Simulation summary

Crystal; System; Functional; BDE_298 [kJ mol⁻¹]
the gas-phase reaction Cr(CO)5(py) → Cr(CO)5 + pyridine; py: pyridine; CCSD(T)//PBE0-D3(BJ); 150.5